DFT results

crystal; system; method; remark; mean O–In distance (defect O to 4 In neighbours) [angstrom]
indium phosphide; O replacing P, charge 0, Td symmetry; PBEsol at r²SCAN's lattice; may depend on the cell's size and k-points; 2.322